CdZn4S5 (#119) | AM05 (remark: doubtful: it includes the strain energy of another functional's geometry) | formation energy -0.70 eV/atom
Zr2HfCN2 (I4/mmm) | MACE-MPA-0 (machine-learned potential) | formation energy -1.55 eV/atom